BaMn3As3 [P6_3/m, hexagonal], (0001) surface, slab thickness = 6.1 Å by PBEsol → largest spin moment on one atom 2.420 μB
Ti2Nb2CN3 [P4mm, tetragonal], neutral C antisite on the N site (C_N) (site 3 of 3), relative to the pure elements, supercell of 32 atoms by HSE06 (remark: doubtful: it includes the strain energy of another functional's geometry) → formation energy 0.59 eV
Ba2NiF6 [P-3m1, trigonal] by PET-OMat-S (machine-learned potential) → lowest optical phonon at the zone centre (negative if imaginary) -37.98 cm⁻¹
Sr2LaCu9 [C2/m, monoclinic], Li at the Cu position (Li_Cu) (site 3 of 3), on 1 of 27 sublattice sites by HSE06 (remark: doubtful: it includes the strain energy of another functional's geometry) → substitution energy 0.11 eV
Ga3AlP2Sb2 [P3m1], (11-20) surface, 4.1 Å film by PBEsol → ionization energy 5.42 eV
Ag3Pd3InSb [Imm2] by optB86b-vdW (remark: doubtful: it includes the strain energy of another functional's geometry) → energy of mixing from Ag6InSb and Pd6InSb in the I4/mmm structure -61.16 meV/atom
CaTiN2 [Pmmn, orthorhombic] by LDA → theoretical widest gap near the Fermi level 0.621 eV, theoretical gap between filled and empty levels 0.621 eV
Na4TlI5 [Immm, orthorhombic], (100) surface, slab thickness = 9.1 Å by PBEsol → ionization energy 5.00 eV
RhPdZnAl [P4mm, tetragonal], (110) surface, slab thickness = 10.7 Å by BLYP → work function 4.25 eV
PdAuNiSn2 [P3m1, trigonal], (11-20) surface, slab thickness = 6.5 Å by PBEsol → surface energy 1.00 J/m²
Mg2YSnN [P4/mmm, tetragonal] by AM05 → density of states within about 0.4 eV of the Fermi level 0.105 states/eV per atom
Ge3As2P [C2/m, monoclinic] by rVV10 → lowest optical phonon at the zone centre (negative if imaginary) 58.26 cm⁻¹
In7GaP8 [Cm, monoclinic], As at the P position (As_P) (site 5 of 8), on 1 of 16 sublattice sites by LDA (remark: doubtful: it includes the strain energy of another functional's geometry) → substitution energy 0.06 eV
TiNi2ZnAl4 [C2/m, monoclinic], W at the Ti position (W_Ti), on 1 of 4 sublattice sites by optB88-vdW → density of states within about 0.4 eV of the Fermi level 0.344 states/eV per atom
Cu3TaSSe3 [R3m, rhombohedral] by PET-OMat-S+D3(BJ) (machine-learned potential) → formation energy -0.47 eV per atom
Ir2In5 [C2/c, monoclinic] by PBEsol → bulk modulus 107 GPa
Ta2PdS6 [C2/m, monoclinic] by HSE12 → density of states within about 0.4 eV of the Fermi level 0.020 states/eV per atom
MgCd3O4 [Pmmm, orthorhombic] by MS-B86bl → density of states within about 0.4 eV of the Fermi level 0.117 states/eV per atom
La2Ag3Zn4In [P-4m2], neutral Ag vacancy (4-fold site), 30-atom cell by r2SCAN → mean outward shift of the defect site's first shell of neighbours -0.048 Å, largest shift of a host atom 0.235 Å
NbMo [Fd-3m, cubic], (111) surface, slab thickness = 11.1 Å by optPBE-vdW (remark: doubtful: it includes the strain energy of another functional's geometry) → surface energy 2.91 J/m²
Sc2FeAu [P4/mmm, tetragonal], neutral Au antisite on the Fe site (Au_Fe), relative to the pure elements, supercell of 32 atoms by LDA (remark: doubtful: it includes the strain energy of another functional's geometry) → formation energy -1.13 eV
permingeatite (Cu3SbSe4), Ir at the Sb position (Ir_Sb), on 1 of 4 sublattice sites by PBEsol → substitution energy 0.90 eV
LaCoSi3 [I4mm, tetragonal] by LDA → density of states within about 0.2 eV of the Fermi level 0.391 states/eV per atom
TaVMo6 [P4/mmm, tetragonal] by BEEF-vdW → density of states within about 0.4 eV of the Fermi level 0.548 states/eV per atom
fcc iron [Fm-3m, cubic] by MS-PBEl → density of states within about 0.4 eV of the Fermi level 1.058 states/eV per atom, spin polarisation near the Fermi level -68.64 %, largest spin moment on one atom 2.741 μB; vs measured: ordered moment = 0.7 μB (γ (fcc), for Fe, approximate, metastable γ-Fe at low temperature)
wolframite-type nickel molybdate, Be at the Ni position (Be_Ni), on 1 of 4 sublattice sites by r2SCAN (remark: not the ground state) → substitution energy -2.82 eV
CuCoNiS4 [Imma, orthorhombic], neutral vacant S site (Va_S) (next to 2 Co, 1 Cu and 1 Ni), 28-site supercell by PBEsol → density of states within about 0.4 eV of the Fermi level 0.448 states/eV per atom
CuGa2AsSe2 [Cmc2_1, orthorhombic], (010) surface, slab thickness = 6.8 Å by r²SCAN+SOC (remark: doubtful: it includes the strain energy of another functional's geometry) → surface energy 0.30 J/m²
Ag2TeI6 [P-31m, trigonal] by PBEsol+D3 (remark: doubtful) → electron effective mass 0.64 electron masses
Pd3Ni7 [C2/m, monoclinic], neutral vacant Ni site (Va_Ni) (site 1 of 4), 30-site supercell by PBEsol → mean outward shift of the defect site's first shell of neighbours -0.020 Å, largest shift of a host atom 0.112 Å
BaSn5Te6 [C2/m, monoclinic] by rev-vdW-DF2 → hole mass (harmonic mean over directions) 0.123 m_e
Ti2Co3Al2 [R3m, rhombohedral] by PBEsol (remark: doubtful: two programs disagree under PBEsol) → spin polarisation near the Fermi level -17.81 %